DFT results

Formula	Space group	Functional	Remark	Excess enthalpy over a mechanical mixture of I-42m MgTl₂SiTe₄ and I-42m MgTl₂SiSe₄ [meV/atom]
Mg1 Se1 Si1 Te3 Tl2	Cm	HSEsol	doubtful: it includes the strain energy of another functional's geometry	4.346